First-principles data

HSE06 ΔSCF gives an added O atom (bonded to 2 Si at 1.61 to 1.62 Å with an angle of 121°; 2.9 Å into the amorphous Si3N4 from the interface) at interstitial O (charge 0; 2.9 Å into the amorphous Si3N4 from the interface) in a stack of SiO2-on-Si3N4 structure (remark: atoms' shifts narrowly missed their lab check; one small model of the interface; atoms move off their sites; includes this model's interface dipole) an O 1s chemical shift from the average binding energy in the bulk-like region of the amorphous SiO2 in the absence of the defect of -0.64 eV.
HSE06 ΔSCF on r2SCAN geometries predicts that N incorporated on the O sublattice paired with P incorporated on the Si sublattice in zirconium silicate (ZrSiO4) (I41/amd) (charge 0, atom: O with 1 P at 1.57 Å and 2 Zr at 2.21 to 2.31 Å, 1.6 Å from the defect) (remark: such values missed their lab check) has an EB(O 1s) − EB(O 1s, perfect crystal) of 0.64 eV.
HSE06 ΔSCF on r2SCAN geometries predicts that an O atom (neighbours Ga at 1.85 Å (which has 4 O), In at 2.19 Å (5 O), In at 2.20 Å (6 O), In at 2.39 Å (6 O); 2.52 Å from the defect) at an O vacancy (charge +2; the missing O was bonded to 3 In; nearest metals In at 1.8 Å, In at 2.1 Å, In at 2.5 Å, In at 3.3 Å and Ga at 3.3 Å) in amorphous indium-gallium oxide (2:1 In:Ga) (remark: not checked against measurements; a learned potential made the glass; includes a lasting rearrangement of the glass; without the cell's charged background, about 0.2 eV higher per unit of positive charge) has an oxygen 1s core-level binding energy minus its mean value in the film without defects of 0.65 eV.
HSE06 ΔSCF on r2SCAN geometries predicts that an O atom (neighbours Zn at 1.91 Å (which has 5 O), Zn at 1.96 Å (4 O), In at 2.12 Å (5 O); 2.52 Å from the defect) at interstitial H (charge -1; as H on metal; nearest metals Zn at 1.8 Å, In at 1.9 Å, Zn at 2.3 Å, Zn at 2.9 Å and In at 3.5 Å) in amorphous indium-zinc oxide (2:1 In:Zn) (remark: not checked against measurements; a learned potential made the glass; usually not the lowest form at this charge; without the cell's charged background, about 0.2 eV higher per unit of positive charge) has an oxygen 1s core-level binding energy minus its mean value in the film without defects of -0.49 eV.
HSE06 ΔSCF on r2SCAN geometries predicts that an O atom (of a hydroxyl; neighbours Zn at 2.03 Å (which has 4 O), In at 2.08 Å (5 O); H at 0.973 Å; 0.97 Å from the defect) at an O vacancy holding two H (charge +2; as one H on metal and a hydroxyl; the missing O was bonded to 2 In and 1 Zn; nearest metals In at 1.8 Å, Zn at 2.5 Å, Zn at 2.7 Å, In at 2.8 Å and Zn at 3.2 Å) in amorphous oxide with a metal composition of In:Ga:Zn = 2:1:2 (remark: a learned potential made the glass; the structure isn't a minimum in HSE06; includes a lasting rearrangement of the glass; without the cell's charged background, about 0.2 eV higher per unit of positive charge) has an oxygen 1s core-level binding energy minus its mean value in the film without defects of 1.44 eV.
r2SCAN ΔSCF predicts that an O atom (bonded to 3 Hf at 2.01 to 2.22 Å; 2.5 Å from the defect's centre; 4.9 Å into the monoclinic HfO2(001) from the electrode's outer plane) at F on O's site (2.7 Å into the monoclinic HfO2(001) from the electrode's outer plane) in a stack of (001)-oriented monoclinic HfO2 between (001)-oriented Ti3AlC electrodes (remark: atoms' shifts narrowly missed their lab check; one small model of the interface; atoms move off their sites; the stack's own moments are left out; the shift's zero is unsure by a few tenths of an eV) has an O 1s BE shift (zero at the mean line of defect-free monoclinic HfO2(001), 3–5.5 Å from the metal) of -0.40 eV.
HSE06 ΔSCF on r2SCAN geometries predicts that La incorporated on the Hf sublattice paired with Si incorporated on the Hf sublattice in baddeleyite-type hafnium oxide (charge -1, atom: O with 1 Si at 1.67 Å, 1 Hf at 2.13 Å and 1 La at 2.38 Å, 1.7 Å from the defect) (remark: such values missed their lab check) has an oxygen 1s core-electron binding energy minus its value at the same site in the defect-free lattice of 0.47 eV and an O 1s BE shift referenced to the mean over O sites in the pristine host of 0.21 eV.
PBEsol ΔSCF on HSE06+D3(BJ) geometries predicts that an O atom (bonded to 3 Hf at 2.08 to 2.21 Å; 3.9 Å from the defect's centre; 2.8 Å into the amorphous HfO2 from the interface) at an O vacancy (charge 0; 1.5 Å into the amorphous HfO2 from the interface) in a stack of a-HfO2/1L-WSe2 heterostructure (remark: atoms' shifts narrowly missed their lab check; one small model of the interface) has an O 1s chemical shift from the average binding energy in the bulk-like region of the amorphous HfO2 in the absence of the defect of -0.59 eV, an initial-state O 1s CLS vs. the mean line of the defect-free a-HfO2 interior of -0.41 eV and an O 1s binding energy shift arising from final-state effects, relative to the average line inside the amorphous HfO2 in the absence of the defect of -0.18 eV.
HSE06 ΔSCF predicts that an O atom (bonded to 1 Al at 1.80 Å, 1 Ga at 2.00 Å and 1 In at 2.14 Å; 5.0 Å from the defect's centre; 0.1 Å into the amorphous Al2O3 from the interface) at an O vacancy (charge 0; at the interface) in a stack of Al2O3 on cation-terminated In0.5Ga0.5As(001) (remark: atoms' shifts narrowly missed their lab check; one small model of the interface; the alloy is an ordered stand-in; includes a wider rearrangement of the stack; its carriers may lie in a trap of the stack's own; atoms move off their sites) has an O 1s BE shift vs. the same atom without the defect of 0.87 eV.
r2SCAN ΔSCF gives an O atom (neighbours Ga at 1.82 Å (which has 3 O), Ga at 1.88 Å (4 O), Zn at 2.05 Å (4 O); 2.54 Å from the defect) at an O vacancy holding one H (charge +1; as H on metal; the missing O was bonded to 1 Ga and 3 Zn; nearest metals Ga at 1.8 Å, Zn at 2.1 Å, Zn at 2.6 Å, Zn at 2.8 Å and Ga at 3.2 Å) in amorphous gallium-zinc oxide (1:5 Ga:Zn) (remark: not checked against measurements; a learned potential made the glass; without the cell's charged background, about 0.2 eV higher per unit of positive charge) an oxygen 1s core-level binding energy minus its mean value in the film without defects of 0.56 eV.
HSE06 ΔSCF on r2SCAN geometries gives an O atom (neighbours In at 2.13 Å (which has 6 O), In at 2.17 Å (6 O), In at 2.21 Å (5 O), In at 2.31 Å (6 O); 2.37 Å from the defect) at an O vacancy holding one H (charge +1; as H on metal; the missing O was bonded to 4 In; nearest metals In at 2.0 Å, In at 2.4 Å, In at 2.5 Å, In at 2.6 Å and In at 3.4 Å) in non-crystalline In2O3 (remark: not checked against measurements; a learned potential made the glass; without the cell's charged background, about 0.2 eV higher per unit of positive charge) an oxygen 1s core-level binding energy minus its mean value in the film without defects of 0.08 eV.
r2SCAN ΔSCF on HSE06 geometries gives an O atom (bonded to 4 Hf at 2.08 to 2.29 Å; 2.5 Å from the defect's centre; 2.5 Å into the monoclinic HfO2 from the interface) at an O vacancy (charge 0; 3.4 Å into the monoclinic HfO2 from the interface) in a stack of m-HfO2(001) on a-SiO2 (remark: atoms' shifts narrowly missed their lab check; one small model of the interface) an O 1s XPS chemical shift from the mean line inside the monoclinic HfO2 layer of the defect-free stack of 0.55 eV.
HSE06 ΔSCF predicts that an O atom (bonded to 2 Si at 1.65 to 1.66 Å with an angle of 144°; 6.9 Å from the defect's centre; 0.1 Å into the Si from the Si/SiO2 interface at the channel's upper face) at interstitial H (charge -1; 2.7 Å into the amorphous SiO2 from the SiO2/ZrO2 interface nearest the channel's upper face) in a stack of ZrO2/SiO2/(001) Si heterostructure (remark: atoms' shifts narrowly missed their lab check; one small model of the interface; includes this model's interface dipole) has an O 1s XPS chemical shift from the mean line inside the amorphous SiO2 on the top face of the channel in the defect-free stack of -1.05 eV.
PBEsol ΔSCF on r2SCAN+rVV10 geometries predicts that an O atom (bonded to C) of intact adsorbed COS on clean Ru(0001) (coverage 0.99 per nm²) (remark: not checked against measurements; at best metastable, as a reacted form is lower) has a ΔBE(O 1s) vs. O bonded to C in COS(g) (adsorbate-free surface work function Φ added) of -2.53 eV.
HSE06 ΔSCF gives an O atom (bonded to 2 Si at 1.63 Å with an angle of 169°; 4.6 Å from the defect's centre; 0.2 Å into the Si from the Si/SiO2 interface at the channel's lower face) at an O vacancy (charge 0; 2.3 Å into the amorphous SiO2 from the SiO2/Hf0.5Zr0.5O2 interface nearest the channel's lower face) in a stack of Hf0.5Zr0.5O2/SiO2/(001) Si heterostructure (remark: atoms' shifts narrowly missed their lab check; one small model of the interface; includes a wider rearrangement of the stack; includes this model's interface dipole) an O 1s XPS chemical shift from the mean line inside the amorphous SiO2 on the top face of the channel in the defect-free stack of -1.14 eV.
r2SCAN ΔSCF predicts that Ti incorporated on the La sublattice in A-lanthanum oxide (charge -1, atom: O with 3 La at 2.26 to 2.36 Å, 3.3 Å from the defect) (remark: such values missed their lab check; the ground state's spin is unsure) has an oxygen 1s core-electron binding energy minus its value at the same site in the defect-free lattice of -0.58 eV, an O 1s BE shift referenced to the mean over O sites in the pristine host of -0.45 eV, an O 1s BE shift due to initial-state effects, relative to the same lattice site in the pristine bulk of -0.49 eV and a final-state contribution to the O 1s core-level shift relative to the same site in the perfect crystal of -0.09 eV.
HSE06 ΔSCF on r2SCAN geometries gives an O atom (neighbours Zn at 1.91 Å (which has 4 O), Zn at 1.98 Å (5 O), In at 2.06 Å (3 O); 1.89 Å from the defect) at an O vacancy with one H 4.2 Å away (charge -1; as H on metal; the missing O was bonded to 2 In and 2 Zn; the metals nearest to the vacant site are In at 1.6 Å, Zn at 2.0 Å, Zn at 2.5 Å, In at 3.1 Å and Zn at 3.3 Å) in amorphous indium-zinc oxide (1:2 In:Zn) (remark: not checked against measurements; a learned potential made the glass; it may ionize in a larger cell; metals trap two of the electrons, and in HSE06 such forms are almost never as stable as charge +1; without the cell's charged background, about 0.2 eV higher per unit of positive charge) an oxygen 1s core-level binding energy minus its mean value in the film without defects of -1.08 eV.
HSE06 ΔSCF on r2SCAN geometries gives an O atom (neighbours Ga at 1.85 Å (which has 4 O), Zn at 1.95 Å (4 O), In at 2.14 Å (6 O); 2.57 Å from the defect) at interstitial H (charge -1; as H on metal; nearest metals In at 1.8 Å, Ga at 2.0 Å, Zn at 2.0 Å, Ga at 2.8 Å and Ga at 3.1 Å) in amorphous oxide with a metal composition of In:Ga:Zn = 3:2:1 (remark: not checked against measurements; a learned potential made the glass; usually not the lowest form at this charge; without the cell's charged background, about 0.2 eV higher per unit of positive charge) an oxygen 1s core-level binding energy minus its mean value in the film without defects of -0.38 eV.
r2SCAN ΔSCF predicts that Hf incorporated on the Al sublattice paired with a H interstitial in corundum (alumina) (charge -2, atom: O with 2 Al at 1.75 to 1.79 Å and 1 Hf at 2.10 Å, 2.1 Å from the defect) (remark: such values missed their lab check) has an EB(O 1s) − EB(O 1s, perfect crystal) of -2.01 eV, an initial-state contribution to the O 1s core-level shift relative to the perfect crystal of -1.73 eV and a screening contribution to the O 1s binding-energy shift with respect to the pristine crystal of -0.28 eV.
r2SCAN ΔSCF on HSE06 geometries predicts that an O atom (bonded to 1 Al at 1.74 Å and 2 In at 2.08 to 2.20 Å; 3.1 Å from the defect's centre; 0.1 Å into the bixbyite In2O3 from the interface) at an O vacancy with added F (charge +1; 1.4 Å into the amorphous Al2O3 from the interface) in a stack of amorphous Al2O3 on bixbyite In2O3(001) (remark: atoms' shifts narrowly missed their lab check; one small model of the interface) has an O 1s BE shift vs. the same atom without the defect of 0.74 eV.
r2SCAN ΔSCF gives an O atom (bonded to 2 Si at 1.64 to 1.75 Å and 1 Ti at 2.18 Å; 3.3 Å from the defect's centre; 2.1 Å into the amorphous SiO2 from the electrode's outer plane) at F on O's site (2.0 Å into the amorphous SiO2 from the electrode's outer plane) in a stack of metal-insulator-metal stack (amorphous SiO2, TiN(001) electrodes, O excess of 1.7 atoms/nm²) (remark: atoms' shifts narrowly missed their lab check; one small model of the interface; the shift's zero is unsure by a few tenths of an eV) a ΔEB(O 1s) relative to the mean EB 3 to 5.5 Å from the metal in amorphous SiO2 without the defect of -0.03 eV.
r2SCAN ΔSCF gives an O atom (neighbours Zn at 2.09 Å (which has 4 O), In at 2.11 Å (5 O), Zn at 2.15 Å (5 O), In at 2.17 Å (6 O)) in amorphous indium-zinc oxide (5:1 In:Zn) (defect-free, quenched sample 3) (remark: not checked against measurements; a learned potential made the glass) an oxygen 1s core-level binding energy minus its mean value in the film without defects of -0.20 eV.
HSE06 ΔSCF on r2SCAN+rVV10 geometries predicts that an O atom (bonded to C and Ta; accepting an H bond from O; one of 5 alike) of intact adsorbed Ta(OMe)5 on α-cristobalite SiO2 (101) with silanol number αOH = 4.9 nm⁻² (single silanols) (coverage 0.61 per nm²) (remark: not checked against measurements) has a core-level O 1s binding-energy shift (relative to O bonded to C and Ta in gaseous Ta(OMe)5) of -0.23 eV.
r2SCAN ΔSCF on HSE06 geometries gives an O atom (bonded to 1 Si at 1.59 Å and 1 Ga at 1.81 Å with an angle of 125°; 4.3 Å from the defect's centre; 1.0 Å into the amorphous SiO2 from the interface at the Ga face (0001) of GaN) at an N vacancy with added O (charge -1; 1.4 Å into the GaN from the interface at the Ga face (0001) of GaN) in a stack of SiO2 on polar GaN surfaces (remark: atoms' shifts narrowly missed their lab check; one small model of the interface) an O 1s chemical shift from the average binding energy in the bulk-like region of the amorphous SiO2 in the absence of the defect of -2.13 eV.
HSE06 ΔSCF on r2SCAN+rVV10 geometries predicts that an O atom (bonded to C, and to Y of the surface) of intact adsorbed HCOOH on bare bixbyite Y2O3(111) (coverage 0.52 per nm²) (remark: not checked against measurements; at best metastable, as a reacted form is lower) has a ΔBE(O 1s) vs. O bonded to C in HCOOH(g) of -3.56 eV.
PBEsol ΔSCF on HSE06 geometries predicts that an O atom (bonded to 4 Hf at 2.03 to 2.42 Å; 4.8 Å into the amorphous HfO2 from the interface) in a stack of a-HfO2 on a-In3GaZn2O8 (remark: atoms' shifts narrowly missed their lab check; one small model of the interface) has an EB − ⟨EB⟩ for O 1s (average taken inside the amorphous HfO2) of 0.23 eV, an initial-state contribution to the O 1s core-level shift relative to the mean line inside the amorphous HfO2 of 0.28 eV and a final-state (relaxation) component of the O 1s chemical shift referenced to the mean peak position inside the amorphous HfO2 of -0.05 eV.
HSE06 ΔSCF on r2SCAN geometries gives an O atom (neighbours In at 2.07 Å (which has 4 O), In at 2.14 Å (5 O), In at 2.17 Å (5 O); 2.42 Å from the defect) at an O vacancy (charge 0; the missing O was bonded to 4 In; nearest metals In at 1.8 Å, In at 2.0 Å, In at 2.4 Å, In at 2.7 Å and In at 3.9 Å) in amorphous oxide with a metal composition of In:Ga:Zn = 10:1:1 (remark: not checked against measurements; a learned potential made the glass) an oxygen 1s core-level binding energy minus its mean value in the film without defects of 0.08 eV.
HSE06 ΔSCF on r2SCAN geometries predicts that an O atom (neighbours Ga at 1.80 Å (which has 4 O), Zn at 1.92 Å (4 O), Zn at 1.94 Å (2 O); 3.05 Å from the defect) at an O vacancy holding one H (charge -1; as H on metal; the missing O was bonded to 1 Ga and 3 Zn; nearest metals Zn at 1.5 Å, Ga at 1.7 Å, Zn at 2.0 Å, Zn at 2.3 Å and Ga at 3.5 Å) in amorphous oxide with a metal composition of In:Ga:Zn = 1:3:6 (remark: not checked against measurements; a learned potential made the glass; metals trap two of the electrons, and in HSE06 such forms are almost never as stable as charge +1; without the cell's charged background, about 0.2 eV higher per unit of positive charge) has an oxygen 1s core-level binding energy minus its mean value in the film without defects of -0.49 eV.
r2SCAN ΔSCF gives Be on C's site next to O on C's site in C (Fd-3m) (charge 0, atom: O with 3 C at 1.59 to 1.60 Å and 1 Be at 1.68 Å, part of the defect) (remark: such values missed their lab check; one k-point can split like atoms by about 0.3 eV) an O 1s core-level shift with respect to the oxygen interstitial in the 0 charge state of 3.02 eV, an initial-state O 1s binding-energy shift with respect to the O interstitial with charge 0 of 4.70 eV and a final-state relaxation contribution to the O 1s BE shift (reference: O interstitial at charge 0) of -1.68 eV.
HSE06 ΔSCF on r2SCAN+rVV10 geometries predicts that an O atom (in Cl2MoO2; bonded to Mo, and to Si of the surface) of reacted MoO2Cl2 (turned into Cl3MoO2 (with Cl from the slab, on Si)) on Si0.5Ge0.5(100)(2×1) surface with one chlorine atom bonded to each end of every dimer (coverage 0.82 per nm²) (remark: not checked against measurements; one random arrangement of the alloy; other products may be lower; less sure, as electrons probably drifted into a level that the hole pulls down) has a ΔBE(O 1s) vs. O bonded to Mo in MoO2Cl2(g) of -1.61 eV.
LAK ΔSCF on r2SCAN geometries gives an O atom (neighbours Ga at 1.89 Å (which has 5 O), Zn at 1.99 Å (4 O), Zn at 1.99 Å (4 O), Zn at 2.00 Å (4 O)) in amorphous oxide with a metal composition of In:Ga:Zn = 1:3:2 (defect-free, quenched sample 8) (remark: not checked against measurements; a learned potential made the glass) an oxygen 1s core-level binding energy minus its mean value in the film without defects of -0.24 eV.
HSE06 ΔSCF gives an O atom (bonded to 2 Al at 1.77 to 1.78 Å and 1 Ga at 1.83 Å; 2.4 Å from the defect's centre; 0.2 Å into the amorphous Al2O3 from the interface) at an O vacancy (charge 0; 1.9 Å into the amorphous Al2O3 from the interface) in a stack of a-Al2O3 on a-InGa3Zn2O8 (remark: atoms' shifts narrowly missed their lab check; one small model of the interface) an O 1s chemical shift from the average binding energy in the bulk-like region of the amorphous Al2O3 in the absence of the defect of 0.01 eV.